{"formula": "Rb3ErV2O8", "sg": "#164", "case": "-1.2% biaxial strain in the (11-20) plane", "xc": "CHGNet 0.3.0 (machine-learned potential)", "remark": "not the ground state", "strain energy [meV/atom]": 1.253, "half-trace of the in-plane stress tensor (compression negative) [GPa]": -0.924}
{"formula": "Sc3P2Bi", "sg": "P63/mmc", "case": "-1.5% uniaxial strain along [0001]", "xc": "PET-OMat-S (machine-learned potential)", "strain energy [meV/atom]": 2.138, "σ_uniaxial (tensile > 0) [GPa]": -2.077}
{"formula": "Ge10Sn3SiC2", "sg": "Cm", "case": "+3.6% uniaxial strain along [010], other dimensions held", "xc": "SevenNet-l3i5 (machine-learned potential)", "strain energy [meV/atom]": 7.990, "σ_uniaxial (tensile > 0) [GPa]": 3.130}
{"formula": "CdAg3", "sg": "#194", "case": "-0.75% biaxial strain in the (0001) plane", "xc": "CHGNet 0.3.0 (machine-learned potential)", "strain energy [meV/atom]": 0.524, "half-trace of the in-plane stress tensor (compression negative) [GPa]": -0.557}
{"formula": "UCd2O5", "sg": "#15", "case": "+1% biaxial strain in the (001) plane", "xc": "PET-MAD-S 1.6 (machine-learned potential)", "strain energy [meV/atom]": 0.961, "half-trace of the in-plane stress tensor (compression negative) [GPa]": 1.099}
{"formula": "pyrite-type GeN2", "case": "+0.5% biaxial strain in the (001) plane", "xc": "PET-OMAD-S (machine-learned potential)", "strain energy [meV/atom]": 0.710, "half-trace of the in-plane stress tensor (compression negative) [GPa]": 2.708}
{"formula": "MnFeGe", "sg": "#59", "case": "+2.4% biaxial strain in the (001) plane", "xc": "MACE-MPA-0 (machine-learned potential)", "strain energy [meV/atom]": 11.13, "half-trace of the in-plane stress tensor (compression negative) [GPa]": 5.319}
{"formula": "CdZn5SSe5", "sg": "#156", "case": "-2.4% uniaxial strain along [11-20], other dimensions held", "xc": "MACE-MPA-0 (machine-learned potential)", "strain energy [meV/atom]": 4.085, "σ_uniaxial (tensile > 0) [GPa]": -2.296}
{"formula": "TiCuB", "sg": "P-3m1", "case": "+1.5% biaxial strain in the (0001) plane", "xc": "DFT (PBEsol)", "strain energy [meV/atom]": 4.787, "half-trace of the in-plane stress tensor (compression negative) [GPa]": 4.543}
{"formula": "Cd4HgSe2Te3", "sg": "#160", "case": "+3.6% uniaxial strain along [11-20]", "xc": "DFT (r2SCAN)", "strain energy [meV/atom]": 4.954, "σ_uniaxial (tensile > 0) [GPa]": 1.392}
{"formula": "DyAgCu4", "sg": "#216", "case": "-1% biaxial strain in the (111) plane", "xc": "PET-OMat-S (machine-learned potential)", "strain energy [meV/atom]": 1.375, "half-trace of the in-plane stress tensor (compression negative) [GPa]": -1.483}
{"formula": "rhombohedral graphite (C)", "sg": "R-3m", "case": "-1% uniaxial strain along [0001]", "xc": "rev-vdW-DF2", "strain energy [meV/atom]": 0.165, "σ_uniaxial (tensile > 0) [GPa]": -0.424}
{"formula": "ordered Sn0.75Ge0.25Te", "sg": "#13", "case": "+1.5% uniaxial strain along [001]", "xc": "DFT (PBEsol)", "strain energy [meV/atom]": 0.753, "σ_uniaxial (tensile > 0) [GPa]": 0.669}
{"formula": "La2InO2", "sg": "#139", "case": "+1.6% biaxial strain in the (001) plane, other dimensions held", "xc": "DFT (PBEsol)", "strain energy [meV/atom]": 5.003, "half-trace of the in-plane stress tensor (compression negative) [GPa]": 2.102}
{"formula": "BaHfSb2O8", "sg": "#12", "case": "+1.5% biaxial strain in the (001) plane", "xc": "DFT (PBEsol)", "strain energy [meV/atom]": 1.835, "half-trace of the in-plane stress tensor (compression negative) [GPa]": 1.391}
{"formula": "Fe4PtNi", "sg": "#191", "case": "-2% biaxial strain in the (0001) plane", "xc": "PET-OMat-S (machine-learned potential)", "strain energy [meV/atom]": 19.04, "half-trace of the in-plane stress tensor (compression negative) [GPa]": -13.08}